DFT results

formula & symmetry & method & B0 [GPa] & measured \\
\hline
AlGa2In3As3N3 & P3m1, trigonal & PET-MAD-S 1.6 (machine-learned potential) & 89 & - \\
NaBiF4 & R-3m & PBE & 45 & - \\
intermetallic Th3Rh3Al2Ga & Amm2, orthorhombic & PET-MAD-S 1.6 (machine-learned potential) & 110 & - \\
ordered CdSe0.25S0.75 & P-43m, cubic & r2SCAN & 59 & - \\
intermetallic TiTaAl2 & Pmmm, orthorhombic & MACE-MPA-0 (machine-learned potential) & 156 & - \\
scandium zinc aluminum oxide ScZnAlO4 & R3m, rhombohedral & PBEsol & 168 & - \\
niobium tungsten silicide NbWSi4 & C2/m, monoclinic & PET-OMat-S (machine-learned potential) & 190 & - \\
B2 CuSc & - & PBE & 89 & - \\
ordered Al0.75Ga0.25H3 & R-3m, rhombohedral & PET-OMat-S (machine-learned potential) & 31 & - \\
rock-salt BaSe & Fm-3m & PBE & 36 & bulk modulus = 36 GPa (NaCl type, mean cation polyhedral modulus, equals crystal's by symmetry) \\
intermetallic FeCo2Pt3 & C2/m, monoclinic & PET-OMat-S (machine-learned potential) & 143 & - \\
rock-salt YBi & Fm-3m & r2SCAN & 59 & - \\
scandium gallium oxide ScGa3O6 & R3, rhombohedral & PBE & 186 & - \\
Hf3SSe5 & Cm & PET-OMat-S+D3(BJ) (machine-learned potential) & 39 & - \\
Al4PAs2Sb & Pmm2 & MACE-MPA-0 (machine-learned potential) & 75 & - \\
rock-salt NbC & Fm-3m & r²SCAN+SOC & 312 & bulk modulus = 320 GPa (298 K, isothermal) \\
IrCo2Ni & P3m1 & PET-OMat-S (machine-learned potential) & 208 & - \\
InAlS3 & R32 & PBEsol & 92 & - \\
ordered Zn0.5Cd0.25Hg0.25Se & P-42m, tetragonal & PBEsol & 66 & - \\
ZnSiO3 & Imm2, orthorhombic & SevenNet-0 (machine-learned potential) & 170 & ZnSiO3 (ilmenite): bulk modulus = 216 GPa (K' assumed 4, static compression XRD) \\
InYSiGeO7 & P1, triclinic & MACE-MPA-0 (machine-learned potential) & 126 & - \\
ordered PbS0.25Se0.25Te0.5 & C2/m, monoclinic & PET-OMAD-S (machine-learned potential) & 47 & - \\
MgSiAsP & I2_12_12_1, orthorhombic & PET-OMat-S (machine-learned potential) & 64 & - \\
ordered Ta0.5Nb0.5Ru & P4/mmm, tetragonal & r2SCAN & 249 & - \\
ordered Sn0.5Ge0.25Si0.25 & R3m, rhombohedral & MACE-MPA-0 (machine-learned potential) & 49 & - \\
Nb2MoCN2 & P-6m2 & PBE & 310 & - \\
intermetallic FeNi2 & P2/m, monoclinic & PET-OMat-S (machine-learned potential) & 166 & - \\
ordered CdS0.5Te0.125Se0.375 & P3m1, trigonal & PET-OMAD-S (machine-learned potential) & 53 & - \\
intermetallic Cu3NiAl4 & Im-3m, cubic & PBE & 131 & - \\
intermetallic V2Al5 & P4/mbm, tetragonal & PET-MAD-S 1.6 (machine-learned potential) & 122 & - \\
Au & Fm-3m, cubic & PBE & 139 & bulk modulus = 173.2 GPa (300 K) \\
lithium iron nitride LiFeN & P6_3mc, hexagonal & PBEsol & 108 & - \\